Calculated properties

GaAlAs2 (#156), neutral V_Al defect (site 2 of 3), simulation box of 48 atoms by LDA (remark: doubtful: the moment doesn't fit the electron count, so bands are partly filled on this k-mesh) -> theoretical widest gap near the Fermi level 0.375 eV, theoretical gap between filled and empty levels 0.000 eV
Cd8S3Se3Te2 (Pm), neutral Se-on-S antisite (site 1 of 2), 32-atom cell by PBEsol+D3 -> theoretical widest gap near the Fermi level 0.462 eV, theoretical gap between filled and empty levels 0.462 eV